Computed values

optB86b-vdW on r2SCAN geometries run on Ru2Al3 in I4/mmm, Pd migration by the vacancy mechanism, starting from Pd on Al's site and a vacancy of Al, whose lowest pair has Pd moved to Ru's site, rich limits set by the pure elements or spontaneous vacancies, ignoring other compounds (remark: the same calculation in r2SCAN missed its lab check; an upper bound; diffusion in real samples may be far faster) finished: activation energy of diffusion with equilibrium vacancies, Ru-rich = 2.63 eV, activation energy of diffusion with equilibrium vacancies, Al-rich = 3.74 eV
PBEsol on r2SCAN geometries run on IrSi in Pnma, Na migration by the vacancy mechanism, on Si's site, paired with a vacancy of Si, axes b < a < c, rich limits set by the pure elements or spontaneous vacancies, ignoring other compounds (remark: the same calculation in r2SCAN missed its lab check; may not be converged with the cell's size; an upper bound; diffusion in real samples may be far faster) finished: activation energy of diffusion with equilibrium vacancies, Ir-rich = 3.07 eV, activation energy of diffusion with equilibrium vacancies, Si-rich = 4.52 eV
RPBE on r2SCAN geometries run on RuTi in No. 221, vacancy-mediated Pd diffusion, Ru-substitutional, in a pair with V_Ru, rich limits at Δμ_i = 0 or zero vacancy formation energy, whichever is reached first, without other compounds (remark: the same calculation in r2SCAN missed its lab check; an upper bound; diffusion in real samples may be far faster) finished: activation energy of diffusion with equilibrium vacancies, Ru-rich = 6.15 eV, activation energy of diffusion with equilibrium vacancies, Ti-rich = 4.67 eV
r²SCAN run on OsAl in Pm-3m, Mn migration by the vacancy mechanism, on Os's site, paired with a vacancy of Os, rich limits set by the pure elements or spontaneous vacancies, ignoring other compounds (remark: this method missed its lab check; an upper bound; diffusion in real samples may be far faster) finished: activation energy of diffusion with equilibrium vacancies, Os-rich = 4.30 eV, activation energy of diffusion with equilibrium vacancies, Al-rich = 3.41 eV